Task: estimate the PET-MAD-S 1.6 (machine-learned potential) result for HfS2Sn [R-3m] (remark: without LO-TO splitting).
Answer: highest zone-center phonon frequency 351 cm⁻¹

Task: estimate the EAM (force field) result for Ag2Cu7 [R-3] (remark: without LO-TO splitting).
Answer: highest zone-center phonon frequency 245 cm⁻¹